Simulation summary

Formula & Symmetry & System & Method & Remark & Result & observed \\
\hline
α-Sn(110) slab & - & 11.6 Å slab, dangling bonds saturated with H & GGA-PBEsol & - & ionization potential 4.45 eV & - \\
orthorhombic HfSiSn2O8 & Immm & - & AM05 & - & hole mass (harmonic mean over directions) 1.693 m_e & - \\
rhombohedral C & R-3m & two-dimensional (2D) nanosheet, 2-layer & vdW-DF-C09 & - & cleavage energy 0.60 J/m2 & - \\
Ag2Al3 & - & (001) film, about 10 Å thick (on the ordered crystal's own axes), with Ga for the outermost Al & GGA-PBE & - & work function 4.17 eV & - \\
wurtzite Si0.5Ge0.5 & - & - & r²SCAN & - & lattice constant a 3.904 Å; lattice constant c 6.455 Å & - \\
orthorhombic NiPdB(100) slab & Pmn21 & 7.7 Å thick film & GGA-PBE & - & surface energy 2.04 J/m2 & - \\
monoclinic ZrSSe & C2/m & - & LDA & - & calculated band gap 0.35 eV & ZrSSe (P-3m1): band gap = 1.46 eV (single crystal, n-type, approximate) \\
O3-CoNaO2(11-20) slab & - & 7.2 Å thick film & PET-OMat-S (machine-learned potential) & - & surface energy 1.09 J/m2 & - \\
trigonal ordered CuS0.5Se0.5 & P3m1 & neutral missing Se atom (site 3 of 3), 36 atoms/cell & LDA & - & density of states within about 0.4 eV of the Fermi level 0.334 states/eV per atom & - \\
monoclinic Pb4S2SeTe(100) slab & C2/m & 14.1 Å thick film & PET-OMat-S (machine-learned potential) & - & surface energy 0.35 J/m2 & - \\
orthorhombic SnHfS4 & Imma & substitutional P on the S site (next to 1 Hf and 2 Sn), 1 out of 16 & GGA-PBE & - & lattice constant a 7.278 Å; lattice constant b 7.467 Å; lattice constant c 10.82 Å; mean distance from the doped site to its 3 nearest neighbours 2.650 Å; change in volume per atom 1.776 % & - \\
monoclinic ordered W0.5Mo0.5Si2 & C2/m & neutral Si-on-W antisite, 36-atom cell, chemical potentials of the pure elements & PET-OMat-S (machine-learned potential) & - & formation energy 4.40 eV & - \\
trigonal Mo2W2Se7Te & P3m1 & - & r²SCAN+rVV10 & - & calculated widest gap near the Fermi level 0.709 eV; calculated gap between filled and empty levels 0.709 eV & - \\
ordered Sn0.5Ge0.5Se2 & - & two-dimensional (2D) nanosheet & PW91 & - & electron affinity 5.51 eV & - \\
orthorhombic CrGeTe2(001) slab & Pnnm & 6.1 Å thick film & GGA-PBEsol & - & mean distance to the nearest neighbour 2.783 Å; distance between the film's outermost nuclei 4.102 Å; shortest distance between two atoms 2.740 Å & - \\
hexagonal Sn3La5I & P63/mcm & - & r²SCAN+rVV10 & doubtful: it includes the strain energy of another functional's geometry & formation energy -1.08 eV/atom & - \\
PdNiGeSi & Pmn21 & (100) surface, 10.0 Å film & r²SCAN & - & density of states within about 0.2 eV of the Fermi level 0.356 states/eV per atom & - \\
orthorhombic Co9NbTi2 & Cmmm & substitutional Ni on the Co site (site 3 of 4), x_Ni = 5.56% & GGA-PBEsol & - & density of states within about 0.4 eV of the Fermi level 1.283 states/eV per atom & - \\
zincospiroffite (Zn2Te3O8) & - & (001) surface plane, 11.5 Å thick film & HSE06@PBE & - & calculated smallest direct gap 4.873 eV & - \\
monoclinic BaSeS3(100) slab & P21/m & 21.7 Å thick film & PBEsol+D3 & - & electron affinity 3.88 eV & - \\
L10 NiCu & P4/mmm & (110) surface, 5.2 Å film & EAM (force field) & - & surface energy 1.68 J/m2 & - \\
Ga3AlN4 & Cmm2 & neutral Al vacancy, under +1% of biaxial strain in the (110) plane, 32-atom cell & LDA & - & net spin moment of the cell 3 μB; largest spin moment on one atom 0.436 μB & - \\
orthorhombic ordered Sn0.25Si0.75(010) slab & Fmm2 & 19.2 Å slab, dangling bonds saturated with H & GGA-PBEsol & - & electron affinity 3.97 eV & - \\
α-SnO & P4/nmm & sheet, 2 layers & PBE+D3(BJ) & - & electron affinity 3.49 eV & SnO (P4/nmm): electron affinity = 3.8 eV (printed film about 4 nm thick, UPS) \\
CuAg7O4 & R-3m & neutral Ag vacancy (site 2 of 3), 24-atom cell & GGA-PBE & doubtful: the moment doesn't fit the electron count, so bands are partly filled on this k-mesh & calculated widest gap near the Fermi level 0.211 eV; calculated gap between filled and empty levels 0.000 eV & - \\
Cu2Sb-type AlMnGe(100) slab & - & 5.8 Å thick film & LDA & doubtful: it includes the strain energy of another functional's geometry & surface energy 1.79 J/m2 & - \\
HfSn2STe2Se3 & - & sheet & PET-OMat-S (machine-learned potential) & - & energy of mixing from HfSn2SSe5 and HfSn2STe5 as such sheets 11.63 meV/atom & - \\
Y3AlO6 & Cmc21 & - & mBJ & doubtful & hole mass (harmonic mean over directions) 1.957 m_e & - \\
zinc blende HfC & - & - & GGA-PBEsol & doubtful & formation energy -0.29 eV/atom & HfC (Fm-3m): formation enthalpy = -54.2 kcal/mol (298 K) \\
hexagonal Co6ZrSi2Ge4 & P-6m2 & - & PET-OMat-S (machine-learned potential) & - & shear modulus (Hill average) 102.6 GPa; Young's modulus (Hill average) 258.3 GPa; highest zone-centre vibration of the computed cell 392.8 cm⁻¹; energy of mixing from ZrCo6Ge6 and ZrCo6Si6 in the P6/mmm structure -0.229 meV/atom; Poisson's ratio (Hill average) 0.258; longitudinal speed of sound in a polycrystal 6.327 km/s & - \\
monoclinic GaIn5Se6 & Cm & two-dimensional (2D) nanosheet, 2-layer & rVV10 & doubtful & ionization potential 5.66 eV & - \\
β-TaNO & P21/c & (001) surface, 5.2 Å film & PBE0@PBE & - & electron affinity 3.71 eV & - \\